Within HSE06, the cesium strontium bromide (101̄1) surface [R3̄] (13.4 Å slab) is found to have an electron affinity χ of 1.57 eV.

Within r2SCAN+rVV10, the NaAsS₂ (0 0 1) surface [C2/c] (13.7 Å slab) is found to have an electron affinity χ of 3.87 eV.

Experiment gives InSb (cubic, F-43m) an electron affinity of 4.59 eV. the indium antimonide (1 0 0) surface [P4₂/mnm] (11.9 Å slab) was studied in r2SCAN, where its electron affinity χ equals 4.16 eV.

the Ba₂OHI (1 0 0) surface [C2/m] (12.2 Å slab) was studied in HISS, where its electron affinity χ equals 1.23 eV.

Within r2SCAN, the ordered Rb₂S₀.₅Se₀.₅ (112̄0) surface [R3̄m] (5.5 Å slab) is found to have an electron affinity χ of 1.12 eV.

Within AM05, the (001) surface of scheelite-type CsTcO4 [I41/a] (13.9 Å film) is found to have an electron affinity χ of 3.13 eV.

Within PBEsol, the YO₂ (0 1 0) surface [C2/m] (7.4 Å slab) is found to have an electron affinity χ of 1.36 eV.

the BiNa₂Rb (1 0 0) surface [Pmmn] (10.9 Å slab) was studied in r2SCAN+rVV10, where its electron affinity χ equals 2.90 eV.

A neutral Te-on-Se antisite (site 2 of 5) in a sheet of In5GaTeSe5 (36-atom cell) was studied in BEEF-vdW, where its electron affinity χ equals 4.49 eV.

Within BEEF-vdW, a (112̄0)-oriented film of silver indium selenide (about 9 Å thick, orientation given in the ordered crystal's axes, with tellurium in place of the outermost selenium) is found to have an electron affinity χ of 4.78 eV.

the TlBaSb (112̄0) surface [P6₃mc] (9.7 Å slab) was studied in vdW-DF3-opt2, where its electron affinity χ equals 2.94 eV.

Within SG4, the (311) surface of CaF2 [Fm-3m] (8.2 Å film) is found to have an electron affinity χ of 1.29 eV.

Within PBEsol, the BiSr₂RbO₅ (1 0 0) surface [Immm] (8.5 Å slab) is found to have an electron affinity χ of 3.11 eV.

Within vdW-DF-cx, the strontium orthosilicate (0 1 0) surface [Fddd] (10.2 Å slab) is found to have an electron affinity χ of 1.92 eV.

Within rev-vdW-DF2, a 2D slab of Nb₃TeI₇ [P3m1] (thickness of 3 layers) (remark: doubtful) is found to have an electron affinity χ of 4.20 eV.

the Zn₂MgTe₃ (1 0 0) surface [I4̄m2] (8.7 Å slab) was studied in LDA, where its electron affinity χ equals 3.78 eV.